Simulation summary

Al$_9$Ti$_2$W (space group Fmmm) / GGA-PBEsol / bulk modulus K: 127 GPa
NbNi$_4$Pt (space group F$\bar{4}$3m) / GGA-PBEsol / bulk modulus K: 257 GPa